Simulation summary

At the r2SCAN level, L12 CdPt3 (on the lattice of Pt3In) (remark: without LO-TO splitting) shows a highest zone-center phonon frequency of 184 cm-1.
At the PBEsol level, AuAgBa2AsP in Cm, no. 8 (remark: doubtful: it relaxed to a cell whose proportions differ from the given one's by over 8%) shows a density of states within about 0.4 eV of the Fermi level of 0.163 states/eV per atom and an energy of mixing from Ba2Ag2AsP and Ba2Au2AsP in the P-6m2 structure of 2.931 meV/atom.
According to mBEEF, Zn2MgSrH7F in Amm2, no. 38 (remark: doubtful: it includes the strain energy of another functional's geometry) has an energy of mixing from SrMgZn2F8 and SrMgZn2H8 in the Cmmm structure of -13.23 meV/atom.
According to SCAN, CuCdSr4P2As2 in Pm, no. 6 has a density of states within about 0.2 eV of the Fermi level of 0.380 states/eV per atom.
According to PBEsol, PdCuSc2 in Fm-3m, no. 225 (on the lattice of Sc2PtPd) has a phonon-limited resistivity at 300 K of 18.1 μΩ cm.
At the HSE06 level, ScY2CdC in P4/mmm, no. 123 (remark: without LO-TO splitting) shows a highest zone-center phonon frequency of 448 cm-1.
At the PBEsol level, ordered Ba0.5Sr0.5MoO4 in Pm, no. 6 shows a volume of 16.0 Å³/atom.
According to PET-MAD-S 1.6 (machine-learned potential), L12 CuAu3 (-2% biaxial strain in the (110) plane) has a lowest optical phonon at the zone centre (negative if imaginary) of 75.21 cm⁻¹.
At the PET-OMat-S (machine-learned potential) level, NaGeCl3 in R3c (remark: without LO-TO splitting) shows a highest zone-center phonon frequency of 298 cm-1.
According to HSE06, MgNi2Ga in P4/mmm has a lowest optical phonon at the zone centre (negative if imaginary) of 152.4 cm⁻¹.
According to DD-RSH-CAM, BiGaO3 in R3c has a calculated band gap of 5.06 eV.
At the r2SCAN level, AuIn3O6 in P-1, no. 2 shows a volume of 12.4 Å³/atom.
At the HSE06 level, V3Ba2O9 in P21, no. 4 shows a calculated band gap of 2.89 eV.
At the PBEsol level, AuV2Ti in F-43m, no. 216 shows a bulk modulus of 183 GPa.
At the PBEsol level, Mo5W in C2/m, no. 12 (remark: doubtful: the average over energy may be far from the value at the Fermi level itself, and can even change the other way) shows a density of states within about 0.2 eV of the Fermi level of 0.592 states/eV per atom.
At the HSE06 level, Ca3Sc2O6 in I4/mmm (remark: without LO-TO splitting) shows a highest zone-center phonon frequency of 727 cm-1.